[r2SCAN+rVV10] ordered AlSb0.75As0.25 [P-43m], B replacing Sb (B(Sb)), chemically ordered alloy: Bader charge of the B atom in charge state -1 = -2.67 e, Bader charge of the B atom in charge state -2 = -2.93 e
[r²SCAN] ordered inverse spinel Zn2SnO4 [P4122], B replacing Sn (B(Sn)) (remark: this charge state isn't settled): Bader charge of the B atom in charge state +3 = 2.42 e